With PBEsol, we obtain for barium cadmium oxide (Ba2CdO3) (#15) a CBM effective mass of 0.40 m_e.

Calculations on rubidium lithium arsenide (RbLi2As) (#166) with HSE06 yield a theoretical E_g of 1.06 eV.